According to r2SCAN, ZnCuAgSiTe4 (space group I-4, #82) has a formation energy of -0.2 eV per atom. According to PET-OMAD-S (machine-learned potential), SnLiP (space group P6_3mc, #186) (remark: doubtful: it relaxed to a cell whose proportions differ from the given one's by over 8%) has a formation energy of -0.2 eV per atom. At the optB88-vdW level, BaCaZnMg (space group F-43m) shows a formation energy of -0.1 eV per atom. According to r2SCAN+SOC, ordered PbSe0.25Te0.75 (space group Pmmm, #47) (remark: doubtful: it includes the strain energy of another functional's geometry) has a formation energy of -0.4 eV per atom. According to PBEsol, Rh4CdMg3Ge2 (space group Cm, #8) has a formation energy of -0.4 eV per atom. At the r2SCAN level, WTi3C3N (space group R3m, #160) shows a formation energy of -1.0 eV per atom. At the WC level, bismuth tantalate (space group I4_1/a, #88) shows a formation energy of -2.3 eV per atom. At the LDA level, BiAlO3 (space group R-3) shows a formation energy of -2.4 eV per atom. According to r2SCAN, Mg3Rh3Ge (space group R-3m) has a formation energy of -0.6 eV per atom. According to MACE-MPA-0 (machine-learned potential), ordered K0.8Li0.2I (space group R-3m, #166) has a formation energy of -1.5 eV per atom. At the PBEsol level, Cd2K2Cs2Te3Se (space group C2, #5) shows a formation energy of -0.7 eV per atom. According to PBEsol, MoRuTi2N2 (space group Imm2, #44) has a formation energy of -0.9 eV per atom.